Simulation summary

When the reaction Ir(MeCp)(cod)* + O* → Ir(MeCp)* + cyclo[CH(O)CH2CH2CHCHCH2CH2CH]* on Ir(211) (cod: 1,5-cyclooctadiene) is calculated with harmonic transition-state theory on RPBE//rev-vdW-DF2 (remark: an adsorbate's ring lies on the surface, and has nearly left its metal; a much lower path may exist), the log10 of the forward rate constant in s⁻¹ (200 °C, per site at unit coverages) is -13.5, the log10 of the forward rate constant in s⁻¹ (300 °C, per site at unit coverages) is -8.6 and the log10 of the forward rate constant in s⁻¹ (400 °C, per site at unit coverages) is -5.1.